Calculated properties

r²SCAN ΔSCF gives V_O-H_i in HfSiO4 (I4_1/amd) (charge -1, atom: O with 1 Si at 1.62 Å and 2 Hf at 2.24 to 2.32 Å, 4.1 Å from the defect) (remark: such values missed their lab check) an O 1s core-level shift relative to the perfect crystal of -0.77 eV, an initial-state component of the oxygen 1s XPS chemical shift, referenced to the defect-free host of -0.68 eV and a final-state term of the O 1s CLS (referenced to the defect-free bulk) of -0.09 eV.
PBEsol ΔSCF on r²SCAN geometries predicts that an O atom (bonded to 2 Al at 1.70 to 1.74 Å with an angle of 126°; 4.0 Å into the amorphous Al2O3 from the electrode's outer plane) in a stack of TaN(001)/amorphous Al2O3/TaN(001) (remark: atoms' shifts narrowly missed their lab check; one small model of the interface; the stack has a lower, rebuilt form; the shift's zero is unsure by a few tenths of an eV) has an EB − ⟨EB⟩ for O 1s (average taken in amorphous Al2O3, 3–5.5 Å from the metal) of -0.90 eV, an initial-state contribution to the O 1s core-level shift relative to the mean line in the amorphous Al2O3 at 3 to 5.5 Å from the metal of -0.75 eV and a final-state (relaxation) component of the O 1s chemical shift referenced to the mean peak position in amorphous Al2O3 at 3 to 5.5 Å from the metal of -0.15 eV.
HSE06 ΔSCF on r²SCAN geometries predicts that an O atom (neighbours Ga at 1.83 Å (which has 4 O), Zn at 1.92 Å (4 O), Zn at 1.92 Å (4 O); 3.45 Å from the defect) at an O vacancy (charge +2; the missing O was bonded to 4 Zn; nearest metals Zn at 2.2 Å, Zn at 2.5 Å, Zn at 2.6 Å, Ga at 3.3 Å and Ga at 3.6 Å) in a-InGaZnO (In:Ga:Zn = 1:1:2) (remark: not checked against measurements; a learned potential made the glass; without the cell's charged background, about 0.2 eV higher per unit of positive charge) has an O 1s XPS binding energy shift vs. the mean over O atoms in the defect-free film of 0.03 eV.
r²SCAN ΔSCF predicts that an O atom (neighbours Ga at 1.88 Å (which has 4 O), Ga at 1.90 Å (5 O), Ga at 1.91 Å (5 O)) in amorphous In-Ga oxide (In:Ga = 1:5) (defect-free, quenched sample 8) (remark: not checked against measurements; a learned potential made the glass) has an O 1s XPS binding energy shift vs. the mean over O atoms in the defect-free film of 0.57 eV.
LAK ΔSCF on r²SCAN geometries gives an O atom (of a hydroxyl; neighbours Zn at 2.07 Å (which has 5 O), Zn at 2.17 Å (4 O), In at 2.21 Å (5 O); H at 0.982 Å; 0.98 Å from the defect) at interstitial H (charge -1; as a hydroxyl; nearest metals In at 2.4 Å, In at 2.5 Å, Zn at 2.6 Å, Zn at 2.8 Å and In at 3.0 Å) in amorphous In-Zn oxide (In:Zn = 1:3) (remark: a learned potential made the glass; it may ionize in a larger cell; metals trap two of the electrons, and in HSE06 such forms are almost never as stable as charge +1; without the cell's charged background, about 0.2 eV higher per unit of positive charge) an O 1s XPS binding energy shift vs. the mean over O atoms in the defect-free film of 1.17 eV.
PBEsol ΔSCF on r²SCAN+rVV10 geometries gives an O atom (in C2H3O; bonded to C, and to Pt of the surface) of reacted acetic acid (split into C2H3O (on O and Pt) and OH (on Pt)) on Pt(111) with a quarter monolayer of O adsorbed at fcc hollows in a (2×2) pattern (θ = 0.94 nm⁻²) (remark: not checked against measurements; other products may be lower) a BE(O 1s) + Φ(adsorbate-free surface) − BE(O 1s, O bonded to C in AcOH gas) of -1.44 eV.
HSE06 ΔSCF on r²SCAN geometries predicts that La_Hf-Ta_Hf in ordered Hf0.5Zr0.5O2 (Pc) (polar orthorhombic phase, Hf and Zr in alternate (001) planes, charge 0, atom: O with 1 Ta at 1.88 Å, 1 Zr at 2.22 Å and 1 La at 2.43 Å, 1.9 Å from the defect) (remark: such values missed their lab check) has an O 1s XPS chemical shift vs. the equivalent site in the defect-free crystal of 0.34 eV and an O 1s core-level shift with respect to the site-averaged pristine bulk value of 0.10 eV.
HSE06 ΔSCF on r²SCAN+rVV10 geometries gives an O atom (bonded to H and C, and to Al of the surface; donating an H bond to F) of intact adsorbed acetylacetone (enol) on AlN(0001) with a 3:4 ratio of adsorbed F to top-layer Al (θ = 1.00 nm⁻²) (remark: not checked against measurements; the slab has an unscreened polarization field; a bond of the surface opens) a core-level O 1s binding-energy shift relative to O bonded to H and C in gaseous Hacac of 1.87 eV.